DFT results

gaseous Co(SiHCl2)(tmeda)Cl, tmeda: tetramethylethylenediamine / PW6B95-D3(BJ)//ωB97X-D3(BJ) / doublet-minus-quartet energy 33.4 kJ mol⁻¹
gaseous Ir(CH3O)2F4 / PBE0-D3(BJ)//ωB97X-D3(BJ) (remark: the doublet is spin-contaminated, so the true gap may be twice this; strong spin-orbit coupling is left out) / doublet-minus-quartet energy 28.1 kJ mol⁻¹